Calculated properties

AgGeF5 (I-4) | r2SCAN+rVV10 | magnetic moment per atom 0.0 Bohr magnetons per atom
Ti2TaGe2 (No. 26) | DFT (r2SCAN) | magnetic moment per atom 0.0 Bohr magnetons per atom
LiPdGaGe (Pbam) | DFT (r2SCAN) | magnetic moment per atom 0.0 Bohr magnetons per atom
Na2Ba3Po2F4 (No. 139) | r2SCAN+rVV10 | magnetic moment per atom 0.0 Bohr magnetons per atom
gallium(III) arsenate (No. 20) | hybrid DFT (HSE06) | magnetic moment per atom 0.0 Bohr magnetons per atom
Pb2TiSnO6 (No. 107) | hybrid DFT (HSE06) | magnetic moment per atom 0.0 Bohr magnetons per atom
NbNiSn (No. 194) | DFT (r2SCAN) | magnetic moment per atom 0.0 Bohr magnetons per atom
Tl2BaTiSe4 (I-42m) | DFT (r2SCAN) | magnetic moment per atom 0.0 Bohr magnetons per atom